## CH2CNHC* → CH2CNC* + H* on Ru(0001)
rev-vdW-DF2 results
remark: not checked against measurements
reaction energy (each species adsorbed separately): 0.04 eV

## Mo(110) surface reaction step N(CH3)2(s) + H2O(s) → HN(CH3)2(s) + OH(s), with (s) denoting an adsorbed surface species
rev-vdW-DF2 results
remark: not checked against measurements
reaction energy (each species adsorbed separately): -0.69 eV